Simulation summary

ν-samarium orthoborate by DFT (r2SCAN) -> heat of formation -3.33 eV atom⁻¹
monoclinic CuP4Se3Cl (P21/c) by r²SCAN+rVV10 -> heat of formation -0.24 eV atom⁻¹
monoclinic C18H14ClNO3 (P21) by r²SCAN+rVV10 -> heat of formation -0.17 eV atom⁻¹
hexagonal CaTa6Sn6 (P6/mmm) by DFT (r2SCAN) -> heat of formation -0.16 eV atom⁻¹